Calculated properties

DFT (r2SCAN) predicts that Ba3CaCuO17Si6 in Ama2 has an electron mass (along c) of 35 m_e and an electron mass (along b) of 46 m_e.

DFT (r2SCAN) gives GeNSr2Zn in P21/m a field gradient Vzz (Zn) of -13.3 ×10²¹ V/m², a field gradient's asymmetry (Zn) of 0.62, a quadrupole coupling size (Zn) of 39.4 MHz, a highest NQR line (Zn) of 11.1 MHz, a field gradient Vzz (Ge) of 15.7 ×10²¹ V/m² and a field gradient's asymmetry (Ge) of 0.28.

DFT (r2SCAN) predicts that Ba2Bi2O7 in Imma has a hole mass (along c) of 1.1 m_e, a hole mass (along b) of 2.9 m_e and a hole mass (along a) of 9.0 m_e.

DFT (r2SCAN) gives Zr2PtGa2 in P4/mbm a states at the Fermi level per eV per atom of its element (Zr 4d) of 0.57, a states at the Fermi level per eV per atom of its element (Pt 5d) of 0.14, a states at the Fermi level per eV per atom of its element (Ga 4s) of 0.010 and a states at the Fermi level per eV per atom of its element (Ga 4p) of 0.11.

DFT (r2SCAN) gives Fe3Mo2Si in P63/mmc a field gradient Vzz (Mo) of -4.56 ×10²¹ V/m², a field gradient's asymmetry (Mo) of 0.00, a quadrupole coupling size (Mo) of 2.43 MHz, a highest NQR line (Mo) of 0.728 MHz, a field gradient Vzz (Fe) of -4.30 ×10²¹ V/m² and a field gradient's asymmetry (Fe) of 0.65.

DFT (r2SCAN) predicts that Y3Cu2Au in P4/mmm has a nearest neighbours (Y–Cu) of 3.01 Å and a nearest neighbours (Y–Au) of 3.08 Å.

r2SCAN+rVV10 predicts that AuHgTe2Tl in P2/c has an electrons per atom (filled shells, Tl 6s) of 1.9, a band centre from the Fermi level (filled shells, Tl 6s) of -5.26 eV, an electrons per atom (filled shells, Tl 6p) of 1.3, an electrons per atom (filled shells, Hg 5d) of 10, a band centre from the Fermi level (filled shells, Hg 5d) of -7.09 eV and an electrons per atom (filled shells, Au 5d) of 9.7.

DFT (r2SCAN) gives F6K2Rb3Tl in C2/m an electrons per atom (filled shells, Tl 6p) of 0.5, a band centre from the valence band top (filled shells, Tl 6p) of -2.46 eV, an electrons per atom (filled shells, F 2p) of 5.8 and a band centre from the valence band top (filled shells, F 2p) of -1.88 eV.

hybrid DFT (HSE06) predicts that GeH2Sr3 in Cmcm has a computed band gap of 0.77 eV.

DFT (r2SCAN) gives AlSn3Ti5 in P63/mcm a states at the Fermi level per eV per atom of its element (Ti 3d) of 0.94, a states at the Fermi level per eV per atom of its element (Al 3p) of 0.23, a states at the Fermi level per eV per atom of its element (Sn 5s) of 0.010 and a states at the Fermi level per eV per atom of its element (Sn 5p) of 0.093.

hybrid DFT (HSE06) predicts that Cl6K2PbSn in R3 has a computed least direct gap of 3.78 eV, a computed band gap with spin-orbit coupling of 3.01 eV and a computed least direct gap with spin-orbit coupling of 3.04 eV.

r2SCAN+rVV10 gives NbNiSeTe in Pmna a computed band gap of 0.00 eV.

DFT (r2SCAN) predicts that Ag2Ba8In in C2/m has a field gradient Vzz (Ag) of -7.51 ×10²¹ V/m², a field gradient's asymmetry (Ag) of 0.37, a field gradient Vzz (In) of -1.21 ×10²¹ V/m², a field gradient's asymmetry (In) of 0.58, a quadrupole coupling size (In) of 22.6 MHz and a highest NQR line (In) of 3.66 MHz.

DFT (r2SCAN) gives Au4InSc2Y in R-3m an electrons per atom (filled shells, In 5s) of 1.3, a band centre from the Fermi level (filled shells, In 5s) of -6.09 eV, an electrons per atom (filled shells, In 5p) of 2.7 and a band centre from the Fermi level (filled shells, In 5p) of -3.41 eV.

DFT (r2SCAN) predicts that BaGa4Pd2Pt in R-3m has a unscreened plasma energy of free electrons of 4.85 eV, a least unscreened plasma energy over polarisations of 2.52 eV, a lowest plasmon of 12.15 eV, a plasmonic quality −ε1/ε2 at 633 nm of 0.46, a sunlight absorbed by an opaque piece of 39 % and a daylight through a 10 nm film of 39 %.

r2SCAN+U shifted to the HSE06 gap predicts that LiMnO12P4 in P1 has a refractive index at 589 nm (at 43° from b) of 1.57, a refractive index at 589 nm (at 42° from c) of 1.60 and a refractive index at 589 nm (at 32° from a) of 1.68.

DFT (r2SCAN) gives the 121Sb Mössbauer spectrum of AcHPdSb in P3m1 an isomer shift against InSb (Sb) of 1.55 mm/s, a quadrupole coupling (Sb) of 4.21 mm/s, a field gradient Vzz (Sb) of -9.59 ×10²¹ V/m² and a field gradient's asymmetry (Sb) of 0.00.

r2SCAN shifted to the HSE06 gap gives Fr3K(SeO3)2 in P-3m1 a refractive index at long wavelengths of 1.70, an electronic permittivity of 2.91, a refractive index at 589 nm of 1.73, a birefringence at long wavelengths of 0.070, a birefringence at 589 nm of 0.074 and a Abbe number of 41.

r2SCAN+rVV10 predicts that Ag3AlTe4 in I-42m has a reflectance (450 nm) of 15 %, a reflectance (550 nm) of 6 %, a reflectance (633 nm) of 12 % and a reflectance (650 nm) of 19 %.

DFT (r2SCAN) gives Ir6Mg5Sn in Cmmm an electrons per atom (filled shells, Ir 5d) of 8.5, a band centre from the Fermi level (filled shells, Ir 5d) of -2.11 eV, an electrons per atom (filled shells, Sn 5s) of 1.3, a band centre from the Fermi level (filled shells, Sn 5s) of -8.60 eV, an electrons per atom (filled shells, Sn 5p) of 2.9 and a band centre from the Fermi level (filled shells, Sn 5p) of -4.36 eV.

DFT (r2SCAN) gives As2CrLa in R-3m a quadrupole coupling size (Cr) of 4.27 MHz, a highest NQR line (Cr) of 2.14 MHz, a field gradient Vzz (As) of 1.26 ×10²¹ V/m², a field gradient's asymmetry (As) of 0.00, a quadrupole coupling size (As) of 9.49 MHz and a highest NQR line (As) of 4.74 MHz.

r2SCAN+rVV10 gives As2Cs2Si in Ibam an elastic constant (C44) of -0.3 GPa, an elastic constant (C55) of 11.7 GPa and an elastic constant (C66) of 2.7 GPa.

r2SCAN shifted to the HSE06 gap gives Na2BeGeAs2 in P3m1 a refractive index at long wavelengths of 3.01, an electronic permittivity of 9.07, a refractive index at 589 nm of 3.88, a birefringence at long wavelengths of 0.469, a birefringence at 589 nm of 0.813 and an onset of direct absorption at 1 per μm of 1.83 eV.

DFT (r2SCAN) predicts that Ca2Rh3Sn5 in Cmc21 has a states at Fermi level with spin-orbit coupling of 0.54 per eV per atom.